{"formula": "InSbF₆", "sg": "C2/m, no. 12", "xc": "DFT (r2SCAN)", "formation energy [eV per atom]": -2.55}
{"formula": "Rb₃Ag₂CeF₉", "sg": "P3̄m1, no. 164", "xc": "DFT (r2SCAN)", "nearest neighbours (Ce–F) [Å]": 2.18, "nearest neighbours (Ag–F) [Å]": 2.32, "nearest neighbours (Rb–F) [Å]": 2.76}
{"formula": "Sr₂CaTaO₆", "sg": "P2₁/c, no. 14", "xc": "hybrid DFT (HSE06)", "calculated least direct gap [eV]": 0.37}
{"formula": "Mg3Si4O10(O2)", "sg": "Cc", "xc": "r2SCAN+rVV10", "electron mass (at 6° from a) [m_e]": 4.4, "electron mass (along b) [m_e]": 7.1, "electron mass (at 6° from the normal to the ab plane) [m_e]": 16}